Formula & Space group & Case & Theory & Remark & Result \\
\hline
hydrogen–helium neutral-atom pair in isolation & - & for the lowest-energy unrestricted determinant found & scalar-relativistic r2SCAN & - & net unpaired electron count at an internuclear distance of 0.25 Å 1; net unpaired electron count at an internuclear distance of 0.3 Å 1; net unpaired electron count at an internuclear distance of 0.35 Å 1; net unpaired electron count at an internuclear distance of 0.4 Å 1; net unpaired electron count at an internuclear distance of 0.45 Å 1; net unpaired electron count at an internuclear distance of 0.5 Å 1 \\
melt-quenched amorphous InGaZnO4 (quench rate 270 K/ps) & - & O atom (bonded to 2 In, 1 Ga and 1 Zn; 3.52 Å from the defect) at an O vacancy (charge 0; the missing O was bonded to 2 In, 1 Ga and 1 Zn; nearest metals Zn at 1.8 Å, In at 1.9 Å, In at 2.7 Å, Ga at 3.3 Å and Ga at 3.5 Å) & DFT-r2SCAN & not checked against measurements; a learned potential made the glass; includes a lasting rearrangement of the glass; with the core hole its sign may differ & O 1s BE shift (initial state only) vs. mean O BE of the defect-free film 0.22 eV; initial-state oxygen 1s core-electron binding energy minus that of the same atom without the defect -0.42 eV \\
bilayer of GaSe-type In2SSe (Se-In-In-S from the bottom) on InSe sliding from AbbA BaaB to AbbA CbbC stacking & - & site letters run upward, cations lowercase and anions uppercase, layers constrained to equal in-plane lattice constants & DFT (LDA) & not checked against measurements & lattice constant 3.913 Å; shift in the vacuum electrostatic potential step, Δ(V_above − V_below) -0.7 mV; out-of-plane 2D switchable polarisation (magnitude of ΔP_z/2) 0.003 pC/m; sliding barrier (out of AbbA CbbC stacking) 21.02 meV per unit cell; sliding barrier per area (out of AbbA CbbC stacking) 1.585 meV/Å²; sliding barrier (out of AbbA BaaB stacking) 16.92 meV per unit cell \\
reaction HI* → H* + I* on Al/Ni-terminated NiAl(110) precovered with 10.7 O per nm² & - & 0.94 nm² surface supercell & rev-vdW-DF2 & this method missed its lab check on clean surfaces' barriers; the surface itself rearranges; the saddle is mainly another motion than the bond's breaking & reverse reaction barrier with respect to separately adsorbed products 1.54 eV \\
sphalerite-type Al0.67Sc0.33N with Lu occupying 16.7% of the cation sublattice & - & 0 GPa, Al24Sc16Lu8N48 quasirandom supercell, single configuration & DFT-r2SCAN & not checked against measurements & a lattice parameter 4.659 Å \\
decomposition of adsorbed SiH4 to adsorbed SiH3 and adsorbed H on silicon-terminated CoSi2(111) with 16.1 preadsorbed silicon atoms per square nanometer & - & 1.12 nm² surface supercell & rev-vdW-DF2 & - & d(Si–H) at the transition state for the bond being cleaved 1.76 Å; transition-state imaginary-mode wavenumber with immobile slab atoms, sign dropped 605 cm-1; net atomic Bader charges summed over the adsorbate in the transition state -0.18 e; ZPE correction to the forward barrier -0.09 eV \\
gas-phase MnI3 fragmenting into MnI2 and atomic iodine & - & - & B2GP-PLYP-D3(BJ)//ωB97X-D3(BJ) & not checked against measurements & dissociation energy at 0 K 0.81 eV \\
gaseous Mo(CH2CHCHCH2)3 & - & - & ωB97M-V//PBE0-D3(BJ) & - & ground-state 2S+1 1 \\
wurtzite GaN & No. 186 & B-vacancy pair (B(Ga)–V(Ga)), N↑ − N↓ equivalent to 2 μB at q = -1 and 1 μB at q = -2 & HISS & such barriers missed their lab check, and real ones can be far lower & Marcus activation energy for electron capture by the defect in charge state -1 0.39 eV; Marcus hole-capture barrier, q = -2 0.85 eV \\
AlRu & No. 221 & Si impurity, chemical potentials bounded by the elemental phases or spontaneous vacancy formation, competing compounds not considered & optB86b-vdW on r2SCAN geometries & the same calculation in r2SCAN missed its lab check; this route is in doubt & equilibrium activation energy Q for diffusion via Ru vacancies in the Ru-rich limit, measured from its lowest-energy site 4.97 eV; equilibrium activation energy Q for diffusion via Al vacancies in the Ru-rich limit, measured from its lowest-energy site 5.36 eV; equilibrium activation energy Q for diffusion via Ru vacancies in the Al-rich limit, measured from its lowest-energy site 1.37 eV; equilibrium activation energy Q for diffusion via Al vacancies in the Al-rich limit, measured from its lowest-energy site 6.79 eV \\
amorphous In-Ga oxide (In:Ga = 1:1) & - & Ga atom (bonded to 4 O; 3.69 Å from the defect) at an O vacancy holding one H (charge -1; as H on metal; the missing O was bonded to 2 In and 1 Ga; nearest metals In at 1.8 Å, In at 2.1 Å, Ga at 2.1 Å, In at 3.7 Å and Ga at 3.7 Å) & DFT-r2SCAN & not checked against measurements; a learned potential made the glass; metals trap two of the electrons, and in HSE06 such forms are almost never as stable as charge +1; without the cell's charged background, about 0.2 eV higher per unit of positive charge; with the core hole its sign may differ & Ga 1s BE shift (initial state only) vs. mean Ga BE of the defect-free film -0.13 eV; initial-state gallium 1s core-electron binding energy minus that of the same atom without the defect 0.11 eV \\
AlMe3 adsorbed on bare Si0.5Ge0.5(100), with buckled dimers (p(2×2)) & - & coverage 0.82 per nm², reacted: split into AlC2H6 (on Ge and Si) and CH3 (on Si), 1 Al-C bond opened & HSE06-D3//r2SCAN+rVV10 & the same calculation in r2SCAN+rVV10 missed its lab check; one random arrangement of the alloy & reactive adsorption energy (against half a free Al2Me6 molecule) -2.01 eV \\
Al-terminated θ-CuAl2(110) under a thin melt-quenched TiN layer & - & layer of 44 atoms per nm², mean of 2 samples, cut with its top layer 1.35 Å above the next (Al) layer, termination variant 1, 163 Å² surface cell & r2SCAN + Boltzmann transport & this method missed its lab check on pure metals; a learned potential made the layer; so thin a layer can crystallize, which makes the result depend on the cell & non-specularity 1 − p of electron scattering (0 if specular) 0.925; resistivity size-effect coefficient per surface, Δρ × t, thick-film limit, average over current directions 12.11 μΩ cm nm; surface-scattering contribution to the resistivity–thickness product per surface, thick-film limit, current along [001] 11.20 μΩ cm nm; surface-scattering contribution to the resistivity–thickness product per surface, thick-film limit, current along [1-10] 13.02 μΩ cm nm \\
N vacancy near the SiO2/Si3N4 interface & - & a-Si3N4 side, 3.1 Å from interface 1, site with 3 Si nearest neighbors & DFT-r2SCAN & one site in one model; a metastable level in HSE06; a nearby site is lower; a lower state of another sort isn't counted; not converged with the cell's size; the same calculation in HSE06 missed its lab check & thermodynamic transition level ε(-2/-3) relative to the valence band maximum of amorphous Si3N4 2.12 eV \\
O-transfer step from adsorbed MoO(CH2CHCH2) to the Mo(321) surface, MoO(CH2CHCH2)* → Mo(CH2CHCH2)* + O* & - & - & harmonic transition-state theory on r2SCAN+rVV10//rev-vdW-DF2 & the same calculation in rev-vdW-DF2 missed its lab check on barriers & decadic logarithm of the forward rate coefficient in s⁻¹ at 200 °C 7.6; decadic logarithm of the forward rate coefficient in s⁻¹ at 300 °C 8.5; decadic logarithm of the forward rate coefficient in s⁻¹ at 400 °C 9.2; log10 of the site-normalized backward rate constant in s⁻¹ at unit coverages, 300 °C 7.0 \\
clean Cu(111) & - & pentakis(dimethylamido)tantalum adsorbed on a full inhibitor layer of butanethiol (bound by BuSH → C4H9S* + ½ H2; 6.1 per nm²), 1.48 nm² periodic slab, gas held at 10 Pa & transition-state theory on r2SCAN+rVV10 & not checked against measurements; with estimated vibrations & log10 θ_eq of the intact molecule at 250 °C, neglecting reactions -11.8 \\
Ir(111), with a quarter layer of O in fcc hollows (2×2), after adsorbing 15.7 Cl per nm² & - & reaction HCl(g) → Cl(surface) + 1/2 H2(g), 1.02 nm² cell & r2SCAN+rVV10 & this method missed its lab check; a rebuilt layer, which a real surface needn't reach & cumulative average reaction energy up to this coverage, starting from zero 0.00 eV \\
gaseous Ti(O)H2⁻ & - & doublet, anion of: dihydridooxotitanium & ωB97X-D3(BJ) & - & Hirshfeld charge on Ti 0.11 e; Hirshfeld charge on O -0.56 e; charge on each hydrogen atom by Hirshfeld partitioning -0.27 e; Hirshfeld spin population ρ_spin(Ti) 1.02; Hirshfeld spin population ρ_spin(O) -0.03; Hirshfeld spin population per H atom 0.00 \\
bare W(110) & - & reaction [C2H3O2]* + MoOF4 → F* + [C2H3O2]MoOF3* at a full inhibitor layer of acetic acid (bound by AcOH → C2H3O2* + ½ H2; 7.4 per nm²), 1.48 nm² cell, gas at 10 Pa & transition-state theory on optB88-vdW//r2SCAN+rVV10 & not checked against measurements; a higher saddle may lie on the way; each molecule is taken to wait as the bound ion; from a constrained structure, not a true saddle; the adsorbed precursor is ionized, so this holds only at about one per cell; with estimated vibrations & log10 k_fwd (k_fwd in s⁻¹, adsorbed reactant) at 400 °C -7.7 \\
an interstitial N2 molecule in amorphous Ga-Zn oxide (Ga:Zn = 2:1) & - & at a site beside a void where it rests at charge 0 as an N2 molecule, with N bonded to Zn at 2.32 Å, and N bonded to Zn at 2.35 Å, Zn at 2.45 Å, Fermi level at the conduction band minimum, against N2 gas & HSE06 (relaxed in HSE06) & a learned potential made the glass; not checked against measurements; without dispersion; one site in one model; includes a lasting rearrangement of the glass & E_form, charge state 0 1.29 eV \\
SiC & P63mc & interstitial Li at the single Shockley stacking fault (4,2) on (0001), 6H polytype, Zhdanov numbers counted towards the Si face, charge +1 & HSE06 on r2SCAN geometries & not checked against measurements & ΔE_seg (most stable site in or adjacent to the polar fault vs. the side where the guest is lower in energy, < 0 if bound) 0.000 eV \\
romarchite (SnO) & - & F in an interstitial position (F(i)) & DD-RSH-CAM & an unsure finite-size correction; a lower state may be missing; the host's gap may be too wide; this method missed its lab check & (+1/-1) defect level above the top of the valence band 0.36 eV; (+1/-1) defect level below the bottom of the conduction band 0.14 eV \\
gas-phase reaction HI → H + I & - & - & PBE0-D3(BJ) & not checked against measurements & ΔH_rxn at 298 K 286.0 kJ mol⁻¹; ΔS at 298 K and 1 bar 89 J/(mol K) \\
amorphous Ga2O3 & - & 72 Ga atoms, defect-free, quenched sample 3 & HSE06 on r2SCAN geometries & such values missed their lab check; a learned potential made the glass & ⁷¹Ga C_Q magnitude averaged over all sites 17.8 MHz; average magnitude of C_Q(⁷¹Ga) for the 29 Ga atoms bonded to 4 O 18.2 MHz; average magnitude of C_Q(⁷¹Ga) for the 40 Ga atoms bonded to 5 O 17.6 MHz; average magnitude of C_Q(⁷¹Ga) for the 3 Ga atoms bonded to 6 O 17.4 MHz \\